Simulation summary

## InAlPSb (space group Pmm2), -1.2% uniaxial strain along [001]
DFT (PBEsol) results
unit-cell edge length a: 4.222 Å
lattice parameter b: 4.293 Å
unit-cell parameter c: 5.932 Å
density: 4.550 g/cm³
⟨dNN⟩: 2.519 Å
minimum distance from Al to its nearest neighbors: 2.434 Å